Simulation summary

compound  method  length of the newly formed Sc–I bond in the first product [Å]  BO_Mayer(Sc–I) of the new bond in product 1  Hirshfeld partial charge on the Sc atom of the first product [e]  H-Br distance (new bond, second product) [Å]  BO_Mayer(H–Br) of the new bond in product 2
gas-phase proton-transfer reaction ScBr2I + HI → ScBrI2 + HBr  ωB97X-D3(BJ)  2.60  1.19  0.51  1.42  0.99